DFT results

Compound & Case & Functional & Remark & Result \\
\hline
Si atom dissolved interstitially in amorphous TiN & largest interstitial voids as initial sites, relaxed, arithmetic mean over sites & RPBE on r²SCAN geometries & the same calculation in r2SCAN missed its lab check; a learned potential made the glass; the glass settled further at some sites; single hops understate the barrier to diffusion & lowest single-hop migration barrier 1.69 eV; solution energy at the easiest hop's saddle against bulk Si 2.33 eV \\
Au atom dissolved interstitially in amorphous Ti$_{42}$Si$_{8}$N$_{50}$ & largest interstitial voids as initial sites, relaxed, arithmetic mean over sites & PBEsol on r²SCAN geometries & the same calculation in r2SCAN missed its lab check; a learned potential made the glass; the glass settled further at some sites; single hops understate the barrier to diffusion & lowest single-hop migration barrier 1.87 eV; solution energy at the easiest hop's saddle against bulk Au 2.25 eV \\
an extra Ir atom in amorphous TiSi & relaxed from the largest voids, mean over sites & RPBE on r²SCAN geometries & the same calculation in r2SCAN missed its lab check; a learned potential made the glass; single hops understate the barrier to diffusion & lowest single-hop migration barrier 1.62 eV; solution energy at the easiest hop's saddle against bulk Ir 0.28 eV \\
Li atom dissolved interstitially in amorphous WN & largest interstitial voids as initial sites, relaxed, arithmetic mean over sites & r2SCAN & this method missed its lab check; a learned potential made the glass; single hops understate the barrier to diffusion & lowest single-hop migration barrier 1.56 eV; solution energy at the easiest hop's saddle against bulk Li 0.32 eV \\
Ti atom dissolved interstitially in amorphous Ta$_{2}$N & largest interstitial voids as initial sites, relaxed, arithmetic mean over sites & PBEsol on r²SCAN geometries & the same calculation in r2SCAN missed its lab check; a learned potential made the glass; the glass settled further at some sites; single hops understate the barrier to diffusion & lowest single-hop migration barrier 1.50 eV; solution energy at the easiest hop's saddle against bulk Ti 0.47 eV \\
an extra Al atom in amorphous Ta50C25N25 & relaxed from the largest voids, mean over sites & RPBE on r²SCAN geometries & the same calculation in r2SCAN missed its lab check; a learned potential made the glass; the glass settled further at some sites; single hops understate the barrier to diffusion & lowest single-hop migration barrier 1.76 eV; solution energy at the easiest hop's saddle against bulk Al 2.04 eV \\
Cu atom dissolved interstitially in amorphous Cu$_{50}$Zr$_{50}$ & largest interstitial voids as initial sites, relaxed, arithmetic mean over sites & r2SCAN & this method missed its lab check; a learned potential made the glass; other atoms move most in some hops; single hops understate the barrier to diffusion & lowest single-hop migration barrier 0.71 eV \\
an extra Mo atom in amorphous Ti38B25N37 & relaxed from the largest voids, mean over sites & PBEsol on r²SCAN geometries & the same calculation in r2SCAN missed its lab check; a learned potential made the glass; the glass settled further at some sites; single hops understate the barrier to diffusion & lowest single-hop migration barrier 2.43 eV; solution energy at the easiest hop's saddle against bulk Mo 2.29 eV \\